Simulation summary

compound; symmetry; case; method; remark; isotropic ⁹¹Zr hyperfine coupling a [MHz]
monoclinic ZrO2; P21/c; Ti on Zr's site next to interstitial F, charge -2, spin 1/2, about C1 symmetry, nucleus: Zr with 7 O at 2.08 to 2.25 Å, 3.39 Å from the atom with the most spin; r2SCAN on HSE06 geometries; "hardly checked against measurements for such a metal; the isotropic part is numerically unsure by about 3 MHz; the isotropic part lacks core polarization; in a test radical the isotropic part was over 25% off the all-electron value"; -4.08